Calculations on La4RhPt [No. 15] with DFT (r2SCAN) yield a Pt 5d electron count per atom (filled states) of 8.8 and an EF-referenced center of mass of the occupied Pt 5d partial DOS of -3.81 eV.
With DFT (r2SCAN), we obtain for Sc3IrC4 [No. 12] a Sc 3d electron count per atom (filled states) of 1.8, an EF-referenced center of mass of the occupied Sc 3d partial DOS of -3.29 eV, an Ir 5d electron count per atom (filled states) of 7.7, an EF-referenced center of mass of the occupied Ir 5d partial DOS of -3.76 eV, a C 2p electron count per atom (filled states) of 3.3 and an EF-referenced center of mass of the occupied C 2p partial DOS of -4.79 eV.
With DFT (r2SCAN), we obtain for EuIrGa2 [No. 63] a Ga 4s electron count per atom (filled states) of 1.1, an EF-referenced center of mass of the occupied Ga 4s partial DOS of -6.63 eV, a Ga 4p electron count per atom (filled states) of 2.0 and an EF-referenced center of mass of the occupied Ga 4p partial DOS of -3.09 eV.
With DFT (r2SCAN), we obtain for ScZrCo2Al [No. 44] a Sc 3d electron count per atom (filled states) of 1.9, an EF-referenced center of mass of the occupied Sc 3d partial DOS of -2.02 eV, a Zr 4d electron count per atom (filled states) of 3.1, an EF-referenced center of mass of the occupied Zr 4d partial DOS of -2.23 eV, a Co 3d electron count per atom (filled states) of 7.9 and an EF-referenced center of mass of the occupied Co 3d partial DOS of -2.01 eV.
Calculations on LiIr5Be6 [Immm] with DFT (r2SCAN) yield an Ir 5d electron count per atom (filled states) of 8.0 and an EF-referenced center of mass of the occupied Ir 5d partial DOS of -2.89 eV.
Calculations on YPdPtAl [No. 164] with DFT (r2SCAN) yield an Al 3p electron count per atom (filled states) of 2.1 and an EF-referenced center of mass of the occupied Al 3p partial DOS of -3.28 eV.
With DFT (r2SCAN), we obtain for AgRhIrO6 [No. 163] an Ag 4d electron count per atom (filled states) of 9.5, an EF-referenced center of mass of the occupied Ag 4d partial DOS of -2.89 eV, a Rh 4d electron count per atom (filled states) of 6.9, an EF-referenced center of mass of the occupied Rh 4d partial DOS of -3.63 eV, an Ir 5d electron count per atom (filled states) of 6.2 and an EF-referenced center of mass of the occupied Ir 5d partial DOS of -4.88 eV.
Calculations on Ni4Zn3Ga2 [No. 12] with DFT (r2SCAN) yield a Ga 4p electron count per atom (filled states) of 3.0 and an EF-referenced center of mass of the occupied Ga 4p partial DOS of -4.45 eV.
With DFT (r2SCAN), we obtain for Li3Ce2PaSe6 [C2/m] a Ce 5d electron count per atom (filled states) of 1.8, a Ce 4f electron count per atom (filled states) of 1.3, an EF-referenced center of mass of the occupied Ce 4f partial DOS of -0.85 eV, a Pa 6d electron count per atom (filled states) of 2.3, a Pa 5f electron count per atom (filled states) of 1.9 and an EF-referenced center of mass of the occupied Pa 5f partial DOS of -1.13 eV.
With DFT (r2SCAN), we obtain for Ca2SnGe [P21/m] a Ge 4p electron count per atom (filled states) of 3.6 and an EF-referenced center of mass of the occupied Ge 4p partial DOS of -2.47 eV.
With DFT (r2SCAN), we obtain for Ti4VGa3 [No. 140] a Ga 4p electron count per atom (filled states) of 2.7 and an EF-referenced center of mass of the occupied Ga 4p partial DOS of -2.36 eV.
With DFT (r2SCAN), we obtain for Cs2NaTlF6 [No. 225] a Cs 5p electron count per atom (filled states) of 5.9, a VBM-referenced center of mass of the occupied Cs 5p partial DOS of -4.30 eV, a Tl 6s electron count per atom (filled states) of 0.6, a VBM-referenced center of mass of the occupied Tl 6s partial DOS of -4.17 eV, a Tl 6p electron count per atom (filled states) of 0.6 and a VBM-referenced center of mass of the occupied Tl 6p partial DOS of -2.40 eV.
With DFT (r2SCAN), we obtain for Na2HF [No. 166] a H 1s electron count per atom (filled states) of 1.6, a VBM-referenced center of mass of the occupied H 1s partial DOS of -0.70 eV, a F 2p electron count per atom (filled states) of 5.8 and a VBM-referenced center of mass of the occupied F 2p partial DOS of -3.76 eV.
Calculations on LiGaSiO4 [No. 33] with DFT (r2SCAN) yield a Ga 4s electron count per atom (filled states) of 0.5, a VBM-referenced center of mass of the occupied Ga 4s partial DOS of -5.68 eV, a Ga 4p electron count per atom (filled states) of 0.8, a VBM-referenced center of mass of the occupied Ga 4p partial DOS of -3.35 eV, a Si 3p electron count per atom (filled states) of 0.9 and a VBM-referenced center of mass of the occupied Si 3p partial DOS of -3.53 eV.
With DFT (r2SCAN), we obtain for LaMgZnGa2 [I-4m2] a La 5d electron count per atom (filled states) of 2.3, an EF-referenced center of mass of the occupied La 5d partial DOS of -2.02 eV, a La 4f electron count per atom (filled states) of 0.1, an EF-referenced center of mass of the occupied La 4f partial DOS of -1.41 eV, a Zn 3d electron count per atom (filled states) of 9.9 and an EF-referenced center of mass of the occupied Zn 3d partial DOS of -7.31 eV.
With DFT (r2SCAN), we obtain for Y2Ta4Ga3N3 [No. 15] an Y 4d electron count per atom (filled states) of 2.0, an EF-referenced center of mass of the occupied Y 4d partial DOS of -3.02 eV, a Ta 5d electron count per atom (filled states) of 3.6, an EF-referenced center of mass of the occupied Ta 5d partial DOS of -3.40 eV, a Ga 4s electron count per atom (filled states) of 1.0 and an EF-referenced center of mass of the occupied Ga 4s partial DOS of -7.24 eV.
With r2SCAN+U, we obtain for K2Cu2TeO6 [No. 12] a Te 5p electron count per atom (filled states) of 1.3, a VBM-referenced center of mass of the occupied Te 5p partial DOS of -5.35 eV, an O 2p electron count per atom (filled states) of 5.1 and a VBM-referenced center of mass of the occupied O 2p partial DOS of -2.57 eV.
Calculations on C11H11ClN5O7Re [No. 2] with r2SCAN+rVV10 yield a N 2p electron count per atom (filled states) of 3.4, a VBM-referenced center of mass of the occupied N 2p partial DOS of -5.49 eV, a H 1s electron count per atom (filled states) of 0.6, a VBM-referenced center of mass of the occupied H 1s partial DOS of -6.70 eV, a Cl 3p electron count per atom (filled states) of 1.4 and a VBM-referenced center of mass of the occupied Cl 3p partial DOS of -8.25 eV.
Calculations on LuGaO3 [No. 185] with DFT (r2SCAN) yield a Lu 5d electron count per atom (filled states) of 1.2, a VBM-referenced center of mass of the occupied Lu 5d partial DOS of -2.60 eV, a Lu 4f electron count per atom (filled states) of 14, a VBM-referenced center of mass of the occupied Lu 4f partial DOS of -1.32 eV, a Ga 4s electron count per atom (filled states) of 0.5 and a VBM-referenced center of mass of the occupied Ga 4s partial DOS of -5.57 eV.
Calculations on Hf6BAs2 [No. 189] with DFT (r2SCAN) yield a Hf 5d electron count per atom (filled states) of 3.1, an EF-referenced center of mass of the occupied Hf 5d partial DOS of -2.32 eV, a B 2p electron count per atom (filled states) of 2.6, an EF-referenced center of mass of the occupied B 2p partial DOS of -2.89 eV, an As 4s electron count per atom (filled states) of 1.4 and an EF-referenced center of mass of the occupied As 4s partial DOS of -12.34 eV.
With DFT (r2SCAN), we obtain for LaNi2Au [No. 51] an Au 5d electron count per atom (filled states) of 9.6 and an EF-referenced center of mass of the occupied Au 5d partial DOS of -4.97 eV.
With DFT (r2SCAN), we obtain for La14YZr [No. 123] a La 5d electron count per atom (filled states) of 2.4, an EF-referenced center of mass of the occupied La 5d partial DOS of -0.91 eV, a La 4f electron count per atom (filled states) of 0.1, an EF-referenced center of mass of the occupied La 4f partial DOS of -0.57 eV, an Y 4d electron count per atom (filled states) of 1.7 and an EF-referenced center of mass of the occupied Y 4d partial DOS of -0.76 eV.
With DFT (r2SCAN), we obtain for MgAu2F8 [No. 82] an Au 5d electron count per atom (filled states) of 8.6, a VBM-referenced center of mass of the occupied Au 5d partial DOS of -2.74 eV, a F 2p electron count per atom (filled states) of 5.6 and a VBM-referenced center of mass of the occupied F 2p partial DOS of -2.80 eV.
Calculations on Sc6Cu5Ag [No. 65] with DFT (r2SCAN) yield a Sc 3d electron count per atom (filled states) of 1.9, an EF-referenced center of mass of the occupied Sc 3d partial DOS of -1.86 eV, a Cu 3d electron count per atom (filled states) of 9.7, an EF-referenced center of mass of the occupied Cu 3d partial DOS of -3.32 eV, an Ag 4d electron count per atom (filled states) of 9.7 and an EF-referenced center of mass of the occupied Ag 4d partial DOS of -5.67 eV.
Calculations on RaBAsO5 [No. 152] with DFT (r2SCAN) yield a B 2p electron count per atom (filled states) of 1.1, a VBM-referenced center of mass of the occupied B 2p partial DOS of -5.86 eV, an As 4s electron count per atom (filled states) of 0.5, a VBM-referenced center of mass of the occupied As 4s partial DOS of -8.72 eV, an As 4p electron count per atom (filled states) of 1.2 and a VBM-referenced center of mass of the occupied As 4p partial DOS of -4.79 eV.
Calculations on Mo3Se3I [No. 148] with DFT (r2SCAN) yield a Mo 4d electron count per atom (filled states) of 5.2, an EF-referenced center of mass of the occupied Mo 4d partial DOS of -2.43 eV, a Se 4p electron count per atom (filled states) of 4.4, an EF-referenced center of mass of the occupied Se 4p partial DOS of -3.23 eV, an I 5p electron count per atom (filled states) of 5.0 and an EF-referenced center of mass of the occupied I 5p partial DOS of -3.57 eV.
With DFT (r2SCAN), we obtain for GdYO3 [Pnma] an O 2p electron count per atom (filled states) of 4.9 and a VBM-referenced center of mass of the occupied O 2p partial DOS of -1.66 eV.
Calculations on FeTi3Sb2(PO4)6 [R3] with r2SCAN+U yield a Fe 3d electron count per atom (filled states) of 6.1, a VBM-referenced center of mass of the occupied Fe 3d partial DOS of -3.81 eV, a Ti 3d electron count per atom (filled states) of 2.0, a VBM-referenced center of mass of the occupied Ti 3d partial DOS of -4.40 eV, a Sb 5s electron count per atom (filled states) of 1.7 and a VBM-referenced center of mass of the occupied Sb 5s partial DOS of -8.74 eV.
Calculations on La5Ni2Si [No. 140] with DFT (r2SCAN) yield a La 5d electron count per atom (filled states) of 2.3, an EF-referenced center of mass of the occupied La 5d partial DOS of -1.67 eV, a La 4f electron count per atom (filled states) of 0.2, an EF-referenced center of mass of the occupied La 4f partial DOS of -1.32 eV, a Ni 3d electron count per atom (filled states) of 8.8 and an EF-referenced center of mass of the occupied Ni 3d partial DOS of -1.98 eV.
Calculations on WRhPt2 [Pmmn] with DFT (r2SCAN) yield a W 5d electron count per atom (filled states) of 4.8, an EF-referenced center of mass of the occupied W 5d partial DOS of -3.65 eV, a Rh 4d electron count per atom (filled states) of 8.3, an EF-referenced center of mass of the occupied Rh 4d partial DOS of -3.07 eV, a Pt 5d electron count per atom (filled states) of 8.8 and an EF-referenced center of mass of the occupied Pt 5d partial DOS of -4.27 eV.
Calculations on Sr3Sb2O [No. 63] with r2SCAN+rVV10 yield a Sb 5s electron count per atom (filled states) of 1.8, an EF-referenced center of mass of the occupied Sb 5s partial DOS of -8.49 eV, a Sb 5p electron count per atom (filled states) of 4.4, an EF-referenced center of mass of the occupied Sb 5p partial DOS of -1.59 eV, an O 2p electron count per atom (filled states) of 5.4 and an EF-referenced center of mass of the occupied O 2p partial DOS of -2.92 eV.
Calculations on Rb2GeOSeS [No. 12] with r2SCAN+rVV10 yield an O 2p electron count per atom (filled states) of 5.0, a VBM-referenced center of mass of the occupied O 2p partial DOS of -3.21 eV, a Se 4p electron count per atom (filled states) of 4.9, a VBM-referenced center of mass of the occupied Se 4p partial DOS of -0.86 eV, a S 3p electron count per atom (filled states) of 4.9 and a VBM-referenced center of mass of the occupied S 3p partial DOS of -1.08 eV.